Calculations on Be2Lu3Si3 (Cmcm) with r2SCAN meta-GGA yield a bulk modulus B0 of 96 GPa.
With r2SCAN meta-GGA, we obtain for the (001) surface of Mn9Cu3Ga4 (P4/mmm) a surface energy γ of 1.71 J/m2.